DFT results

Compound	System	Functional	avg. d(Cd–N_ring) [angstrom]	Mean Cd–O(aqua) distance [angstrom]	Number of hydrogen bonds accepted from the solute by outer-shell water molecules	Number of H-bonds accepted from outer-shell waters
[Cd(C$_2$H$_2$N$_3$)(H$_2$O)$_5$]⁺(aq)	octahedral, singlet, ligand bound by 1 ring N; ligand, in any protonation state: 1,2,4-triazole	B3LYP-D4/C-PCM with 12 explicit outer waters	2.229	2.395	9	6